crystal  space group  functional  bulk modulus [GPa]
monoclinic Cs2Ga2BiAsO  Cm  PBEsol  25
Be4ZnS5  R3m  SevenNet-l3i5+D3(BJ) (machine-learned potential)  91
AlIn3AsSb3  Pmm2  PET-OMAD-S (machine-learned potential)  45
rhombohedral Sb2ScAlO6  R3m  PBEsol  99
Ba2TiTaO6  P4/mmm  PBEsol  183
rhombohedral LiSc2BiO6  R3  MACE-MPA-0+D3(BJ) (machine-learned potential)  115
cubic NbIrSi  F-43m  PET-MAD-S 1.6 (machine-learned potential)  191
cubic PdGaSn  F-43m  PBEsol  98
MnRe3Ga4Si4  I4mm  PBEsol  207
tetragonal Cs4Ca4SbPAs2  I4mm  LDA  24
hexagonal BaPb5Sr2Ta4O18  P-6  PBEsol  90
ZrTi2Ag3Zn3In3  Cmm2  PBEsol  107